Calculated properties

Task: estimate the hybrid DFT (HSE06) result for a W atom occupying an Al lattice site in AlN (charge +2, 1 unpaired electron) (remark: from a small supercell, whose images affect the defect strongly).
Answer: interatomic separation r(W-N) for the 2 N atoms closest to W 1.90 angstrom, 3rd shortest W–N interatomic distance 1.94 angstrom and interatomic distance r(W–N) to the 4th closest N atom 1.96 angstrom